DFT results

DFT-HSE06 predicts that BaMgO8Si2Sr2 (space group P-3m1) has a volume of 13 Å³ per atom.
DFT-HSE06 gives C3Nb3Ta2Ti (space group R3) a volume of 14 Å³ per atom.
DFT-r2SCAN predicts that YTaAs (space group I4/mmm) has a volume of 20 Å³ per atom.
PET-MAD-S 1.6 (machine-learned potential) gives C4Ge2PbSn5 (space group P1) a volume of 20 Å³ per atom.
PET-OMat-S (machine-learned potential) predicts that ilmenite-type ZnTiO3 (space group R-3) (+2.4% biaxial strain in the (0001) plane) has a volume of 11 Å³ per atom.
r2SCAN+D3(BJ)-ATM predicts that In6NP5 (space group Pmm2) has a volume of 24 Å³ per atom.
MS0 gives TiFe2Cr (space group P4/mmm) (remark: doubtful) a volume of 12 Å³ per atom.
DFT-PBEsol gives Al2AuTi3 (space group P4/mmm) a volume of 16 Å³ per atom.
SCAN+rVV10 gives Hf2N3Y (space group P-3m1) a volume of 12 Å³ per atom.
DFT-r2SCAN predicts that GaMnO3 (space group P63/mmc) has a volume of 10 Å³ per atom.
DFT-r2SCAN predicts that Au2GeMg2Si3Sr2 (space group C2) has a volume of 21 Å³ per atom.
DFT-HSE06 gives Cu8In2NiPd (space group Immm) a volume of 14 Å³ per atom.